First-principles data

| Compound | Space group | Method | Result |
|---|---|---|---|
| KTl2PO4 | Pmn2_1, No. 31 | r²SCAN+rVV10 | me*[100] 0.28 m_e; electron mass parallel to the b-axis 0.82 m_e; electron m* (∥ c) 1.1 m_e |
| C32H22CuF2N6S4 | C2/m, No. 12 | r²SCAN+rVV10 | electron mass parallel to the b-axis 20 m_e; electron effective mass me* at 3° from c 37 m_e |
| MgRh2O4 | Pnma, No. 62 | DFT-r2SCAN | me*[100] 1.0 m_e; electron mass parallel to the b-axis 1.5 m_e; electron m* (∥ c) 2.3 m_e |
| Cs2NiPuO6 | C2/m, No. 12 | r²SCAN+U | electron effective mass me* at 13° from c 6.8 m_e; effective mass of conduction electrons along a direction inclined 13° to the reciprocal lattice vector a* 36 m_e |